DFT results

DFT-HSE06 gives polar orthorhombic (Pca21) ZrO2 with S on 6.25% of the anion sites (stress-free, Zr32O60S4 cell, single domain, axis 1 the long one and 3 along the polarization as counted from fluorite) (remark: not checked against measurements) an elastic stiffness C11 of 328 GPa, an elastic stiffness C22 of 333 GPa, an elastic stiffness C33 of 330 GPa, an elastic stiffness C23 of 121 GPa, an elastic stiffness C13 of 94 GPa and an elastic stiffness C12 of 149 GPa.

DFT-PBEsol predicts that polar orthorhombic (Pca21) HfO2 with Ti on 6.25% of the cation sites ((001) film at -2% biaxial strain, one quasi-random Hf30Ti2O64 cell, single domain, axis 1 the long one and 3 along the polarization as counted from fluorite) (remark: not checked against measurements) has an elastic stiffness C11 of 455 GPa, an elastic stiffness C22 of 405 GPa, an elastic stiffness C33 of 418 GPa, an elastic stiffness C23 of 150 GPa, an elastic stiffness C13 of 140 GPa and an elastic stiffness C12 of 197 GPa.

DFT-r2SCAN predicts that Y-doped wurtzite GaN with Y on 16.7% of cation sites ((0001) film, equibiaxial strain -3%, one SQS realization (Ga40Y8N48), single polarization domain) (remark: not checked against measurements) has an elastic stiffness C11 of 315 GPa, an elastic stiffness C12 of 159 GPa, an elastic stiffness C13 of 123 GPa, an elastic stiffness C33 of 338 GPa and an elastic stiffness C44 of 63 GPa.

r2SCAN+rVV10 gives wurtzite Al0.75Sc0.25N alloyed with Ti at 8.33% of the metal sites and C at 8.33% of the non-metal sites (cell and ions relaxed to zero stress, one Al32Sc12Ti4C4N44 SQS cell, single ferroelectric domain) (remark: not checked against measurements) an elastic stiffness C11 of 318 GPa, an elastic stiffness C12 of 155 GPa, an elastic stiffness C13 of 132 GPa, an elastic stiffness C33 of 220 GPa and an elastic stiffness C44 of 108 GPa.

DFT-HSE06 gives polar Pca2₁ HfO2 containing Ni on 6.25% of cation sites together with compensating O-site vacancies on 3.12% of O sites (cell and ions relaxed to zero stress, single Hf30Ni2O62 SQS cell, single-domain state, 1 along the long axis, 3 along P measured from the fluorite phase) (remark: not checked against measurements) an elastic stiffness C11 of 350 GPa, an elastic stiffness C22 of 390 GPa, an elastic stiffness C33 of 403 GPa, an elastic stiffness C23 of 131 GPa, an elastic stiffness C13 of 105 GPa and an elastic stiffness C12 of 135 GPa.

r2SCAN+rVV10 predicts that polar orthorhombic (Pca21) Hf0.5Zr0.5O2 with Mn on 6.25% of the cation sites and compensating vacancies on 3.12% of the O sites (stress-free, one quasi-random Hf15Zr15Mn2O62 cell, single domain, axis 1 the long one and 3 along the polarization as counted from fluorite) (remark: not checked against measurements) has an elastic stiffness C11 of 358 GPa, an elastic stiffness C22 of 370 GPa, an elastic stiffness C33 of 378 GPa, an elastic stiffness C23 of 127 GPa, an elastic stiffness C13 of 114 GPa and an elastic stiffness C12 of 142 GPa.

DFT (LDA) predicts that Hf0.5Zr0.5O2 in the polar orthorhombic Pca2_1 structure with La replacing 6.25% and Ga replacing 6.25% of the cations, charge-balanced by vacancies on 3.12% of the O sites (cell and ions relaxed to zero stress, single Hf14Zr14La2Ga2O62 SQS cell, single-domain state, 1 along the long axis, 3 along P measured from the fluorite phase) (remark: not checked against measurements) has an elastic stiffness C11 of 349 GPa, an elastic stiffness C22 of 342 GPa, an elastic stiffness C33 of 353 GPa, an elastic stiffness C23 of 126 GPa, an elastic stiffness C13 of 125 GPa and an elastic stiffness C12 of 146 GPa.

DFT-HSE06 gives polar Pca2₁ HfO2 containing Sm on 18.8% of cation sites together with compensating O-site vacancies on 4.69% of O sites (cell and ions relaxed to zero stress, single Hf26Sm6O61 SQS cell, single-domain state, 1 along the long axis, 3 along P measured from the fluorite phase) (remark: not checked against measurements; the polar phase is strongly distorted) an elastic stiffness C11 of 330 GPa, an elastic stiffness C22 of 382 GPa, an elastic stiffness C33 of 379 GPa, an elastic stiffness C23 of 129 GPa, an elastic stiffness C13 of 108 GPa and an elastic stiffness C12 of 120 GPa.